Calculated properties

reduced-density amorphous InGaZnO4 (ρ = 5.53 g cm⁻³), O atom (neighbours Zn at 1.91 Å (which has 4 O), Zn at 2.04 Å (5 O), Zn at 2.06 Å (4 O), In at 2.14 Å (6 O)), defect-free, quenched sample 1, 1 eV broadening, energy scale calibrated to ZnO's measured peak by r2SCAN with a full core hole (remark: not checked against measurements; a learned potential made the glass) → O K-edge XANES peak height (absolute cross section, peak 1 of 4) 1.27 Mb, maximum cross-section σ_max of O K-edge absorption peak 2 of 4 0.65 Mb, maximum cross-section of the 3rd of 4 peaks in the O K-edge absorption spectrum 0.49 Mb, absolute height of the 4th of 4 oxygen K-edge XAS peaks 0.39 Mb